According to PET-MAD-S 1.6 (machine-learned potential), Au3Sn in P-6m2 (at 10 GPa) has a volume per atom of 18.1 A^3/atom.
According to DFT-r2SCAN, a nanosheet of ordered SnS₀.₅Se₁.₅ (remark: doubtful: the cells may differ in a second way, such as a distortion that only some of them made, so their differences needn't come from the stated change) has a calculated direct band gap of 1.288 eV.